According to r2SCAN ΔSCF, a Ta atom (bonded to 6 N at 2.18 to 2.29 Å and 2 Ta at 2.75 to 2.80 Å; 2.0 Å into the electrode from the electrode's outer plane) in a stack of amorphous HfO2 between TaN(001) electrodes (remark: atoms' shifts narrowly missed their lab check; one small model of the interface) has a Ta 4f core-level shift relative to the free TaF5 molecule (solid BE from EF, molecular BE from E_vac) of -12.05 eV and a Ta 4f binding energy shift relative to the average peak position in the electrode interior of -0.29 eV. According to r2SCAN ΔSCF, a Ta atom (bonded to 6 N at 2.17 to 2.27 Å and 1 Ta at 2.71 Å; 2.3 Å into the electrode from the electrode's outer plane) in a stack of amorphous Al2O3 layer between (001)-oriented TaN electrodes with an additional 4.8 oxygen atoms per square nanometre (remark: atoms' shifts narrowly missed their lab check; one small model of the interface; the stack has a lower, rebuilt form) has a Ta 4f core-level shift relative to the free TaF5 molecule (solid BE from EF, molecular BE from E_vac) of -12.09 eV and a Ta 4f binding energy shift relative to the average peak position in the electrode interior of -0.35 eV.